Simulation summary

Cd$_{2}$Mg$_{4}$Se$_{3}$Te$_{3}$ in #156 | DFT (LDA) (remark: doubtful: it includes the strain energy of another functional's geometry) | E$_{form}$: -0.82 eV/atom
SrNiPdSi in #187 | SOGGA | E$_{form}$: -0.58 eV/atom
LiBaSr$_{3}$B$_{3}$N$_{6}$ in #166 | PET-MAD-S 1.6 (machine-learned potential) | E$_{form}$: -1.29 eV/atom
In2AlAs3 in P-3m1 | RPA@r2SCAN (remark: doubtful: it includes the strain energy of another functional's geometry) | E$_{form}$: -0.15 eV/atom
Sc2SSeTe in Pm, no. 6 | HSE06+D3(BJ) (remark: doubtful: it includes the strain energy of another functional's geometry) | E$_{form}$: -1.84 eV/atom
Au$_{4}$Ag$_{2}$Bi$_{3}$ in #12 | PET-OMAD-S (machine-learned potential) | E$_{form}$: 0.06 eV/atom
PbHg3SSe3 in P3m1 | DFT (r2SCAN) | E$_{form}$: -0.26 eV/atom
NbPd$_{6}$Cu in #65, Cmmm order | DFT (r2SCAN) | E$_{form}$: -0.28 eV/atom
MgLaYAl in #215 | MACE-MPA-0 (machine-learned potential) | E$_{form}$: -0.26 eV/atom
AuSn$_{2}$Sb$_{3}$ in #8 | DFT (PBEsol) | E$_{form}$: 0.04 eV/atom
HfAu$_{4}$ in #87 | hybrid DFT (HSE06) | E$_{form}$: -0.42 eV/atom
Ti$_{5}$Ta in #38 | DFT (PBEsol) | E$_{form}$: 0.06 eV/atom